Simulation summary

Compound; Space group; Theory; Result
SrMgRuGa2; No. 123; r2SCAN meta-GGA; "Ga-site V_zz -19.7 ×10²¹ V/m²; quadrupole asymmetry parameter for gallium 0.37; Ga quadrupolar coupling constant C_Q (absolute value) 81.6 MHz; highest NQR transition frequency for Ga 41.8 MHz"
MgNi3Ga2; No. 194; r2SCAN meta-GGA; "Mg-site V_zz -0.64 ×10²¹ V/m²; quadrupole asymmetry parameter for magnesium 0.00; Mg quadrupolar coupling constant C_Q (absolute value) 3.09 MHz; highest NQR transition frequency for Mg 0.926 MHz; Ga-site V_zz 7.03 ×10²¹ V/m²; quadrupole asymmetry parameter for gallium 0.00"
Hf3Au4Al2; C2/m; r2SCAN meta-GGA; "Al-site V_zz 3.19 ×10²¹ V/m²; quadrupole asymmetry parameter for aluminum 0.26; Al quadrupolar coupling constant C_Q (absolute value) 11.3 MHz; highest NQR transition frequency for Al 3.35 MHz"
BiAlTe3; No. 11; r²SCAN+rVV10; "Bi-site V_zz 8.84 ×10²¹ V/m²; quadrupole asymmetry parameter for bismuth 0.78; Bi quadrupolar coupling constant C_Q (absolute value) 90.2 MHz; highest NQR transition frequency for Bi 14.3 MHz; Al-site V_zz -1.67 ×10²¹ V/m²; quadrupole asymmetry parameter for aluminum 0.05"
Ca5Au2Zn; I4/mcm; r2SCAN meta-GGA; "Zn-site V_zz -0.30 ×10²¹ V/m²; quadrupole asymmetry parameter for zinc 0.00; Zn quadrupolar coupling constant C_Q (absolute value) 0.883 MHz; highest NQR transition frequency for Zn 0.265 MHz"
YScPdAu; No. 38; r2SCAN meta-GGA; "Y-site V_zz -2.24 ×10²¹ V/m²; quadrupole asymmetry parameter for yttrium 0.07; Sc-site V_zz 0.34 ×10²¹ V/m²; quadrupole asymmetry parameter for scandium 0.87; Sc quadrupolar coupling constant C_Q (absolute value) 1.82 MHz; highest NQR transition frequency for Sc 0.357 MHz"
SrCa2Ga2Si2; No. 71; r2SCAN meta-GGA; "Si-site V_zz 1.37 ×10²¹ V/m²; quadrupole asymmetry parameter for silicon 0.48"
BaY4S6; Cmcm; r2SCAN meta-GGA; "Ba-site V_zz 7.87 ×10²¹ V/m²; quadrupole asymmetry parameter for barium 0.22; Ba quadrupolar coupling constant C_Q (absolute value) 44.9 MHz; highest NQR transition frequency for Ba 22.6 MHz"
RuC4O4; No. 72; r²SCAN+rVV10; "Ru-site V_zz 5.62 ×10²¹ V/m²; quadrupole asymmetry parameter for ruthenium 0.10; Ru quadrupolar coupling constant C_Q (absolute value) 62.6 MHz; highest NQR transition frequency for Ru 18.7 MHz"
Sc3FeRu2; No. 123; r2SCAN meta-GGA; "Fe-site V_zz 6.27 ×10²¹ V/m²; quadrupole asymmetry parameter for iron 0.00; Ru-site V_zz -1.37 ×10²¹ V/m²; quadrupole asymmetry parameter for ruthenium 0.00; Ru quadrupolar coupling constant C_Q (absolute value) 15.2 MHz; highest NQR transition frequency for Ru 4.57 MHz"
U6Mn; No. 140; r2SCAN meta-GGA; "Mn-site V_zz -6.16 ×10²¹ V/m²; quadrupole asymmetry parameter for manganese 0.00; Mn quadrupolar coupling constant C_Q (absolute value) 49.2 MHz; highest NQR transition frequency for Mn 14.7 MHz"
Ba2NiAu; No. 38; r2SCAN meta-GGA; "Ni-site V_zz 2.99 ×10²¹ V/m²; quadrupole asymmetry parameter for nickel 0.46; Ni quadrupolar coupling constant C_Q (absolute value) 11.7 MHz; highest NQR transition frequency for Ni 6.06 MHz"
Eu2VO4(SO4); No. 119; r2SCAN meta-GGA; "V-site V_zz -4.37 ×10²¹ V/m²; quadrupole asymmetry parameter for vanadium 0.01; V quadrupolar coupling constant C_Q (absolute value) 5.49 MHz; highest NQR transition frequency for V 1.18 MHz; S-site V_zz -0.04 ×10²¹ V/m²"
NaNiPS4; No. 140; r2SCAN meta-GGA; "Na-site V_zz 0.27 ×10²¹ V/m²; quadrupole asymmetry parameter for sodium 0.00; Na quadrupolar coupling constant C_Q (absolute value) 0.680 MHz; highest NQR transition frequency for Na 0.340 MHz; Ni-site V_zz -19.0 ×10²¹ V/m²; quadrupole asymmetry parameter for nickel 0.07"
Zr2RhIn; No. 123; r2SCAN meta-GGA; "Zr-site V_zz -1.05 ×10²¹ V/m²; quadrupole asymmetry parameter for zirconium 0.00; Zr quadrupolar coupling constant C_Q (absolute value) 4.47 MHz; highest NQR transition frequency for Zr 1.34 MHz; Rh-site V_zz -2.09 ×10²¹ V/m²; quadrupole asymmetry parameter for rhodium 0.00"
Ag2ZrF6; No. 136; r2SCAN meta-GGA; "Ag-site V_zz -3.09 ×10²¹ V/m²; quadrupole asymmetry parameter for silver 0.89; Zr-site V_zz 3.22 ×10²¹ V/m²; quadrupole asymmetry parameter for zirconium 0.37; Zr quadrupolar coupling constant C_Q (absolute value) 13.7 MHz; highest NQR transition frequency for Zr 4.00 MHz"
Ni2Bi3Te; No. 12; r2SCAN meta-GGA; "Te-site V_zz 23.6 ×10²¹ V/m²; quadrupole asymmetry parameter for tellurium 0.35"
SrCaAg4; No. 44; r2SCAN meta-GGA; "Sr-site V_zz 0.44 ×10²¹ V/m²; quadrupole asymmetry parameter for strontium 0.64; Sr quadrupolar coupling constant C_Q (absolute value) 3.22 MHz; highest NQR transition frequency for Sr 0.518 MHz; Ca-site V_zz -0.18 ×10²¹ V/m²; quadrupole asymmetry parameter for calcium 0.14"
Zr2Rh3Ga9; Cmcm; r2SCAN meta-GGA; "Zr-site V_zz -0.55 ×10²¹ V/m²; quadrupole asymmetry parameter for zirconium 0.71; Zr quadrupolar coupling constant C_Q (absolute value) 2.36 MHz; highest NQR transition frequency for Zr 0.655 MHz"
Li2Fe2NpO6; C2/m; r²SCAN+U; "Li-site V_zz 0.26 ×10²¹ V/m²; quadrupole asymmetry parameter for lithium 0.13; Li quadrupolar coupling constant C_Q (absolute value) 0.247 MHz; highest NQR transition frequency for Li 0.124 MHz; Fe-site V_zz 16.7 ×10²¹ V/m²; quadrupole asymmetry parameter for iron 0.21"
La4PtN2Te2; No. 12; r²SCAN+rVV10; "N-site V_zz -1.49 ×10²¹ V/m²; quadrupole asymmetry parameter for nitrogen 0.84; N quadrupolar coupling constant C_Q (absolute value) 0.735 MHz; highest NQR transition frequency for N 0.705 MHz; Te-site V_zz 3.85 ×10²¹ V/m²; quadrupole asymmetry parameter for tellurium 0.13"
GaHfS; No. 129; r2SCAN meta-GGA; "Ga-site V_zz -10.9 ×10²¹ V/m²; quadrupole asymmetry parameter for gallium 0.00; Ga quadrupolar coupling constant C_Q (absolute value) 45.1 MHz; highest NQR transition frequency for Ga 22.5 MHz; Hf-site V_zz -5.26 ×10²¹ V/m²; quadrupole asymmetry parameter for hafnium 0.00"
Ca2YNbO6; P21/c; r2SCAN meta-GGA; "Ca-site V_zz -2.73 ×10²¹ V/m²; quadrupole asymmetry parameter for calcium 0.58; Ca quadrupolar coupling constant C_Q (absolute value) 2.69 MHz; highest NQR transition frequency for Ca 0.557 MHz; Y-site V_zz 3.35 ×10²¹ V/m²; quadrupole asymmetry parameter for yttrium 0.68"
Fr2NbIBr5; No. 107; r²SCAN+rVV10; "Fr-site V_zz -6.12 ×10²¹ V/m²; quadrupole asymmetry parameter for francium 0.25; Nb-site V_zz 12.7 ×10²¹ V/m²; quadrupole asymmetry parameter for niobium 0.14; Nb quadrupolar coupling constant C_Q (absolute value) 98.5 MHz; highest NQR transition frequency for Nb 16.4 MHz"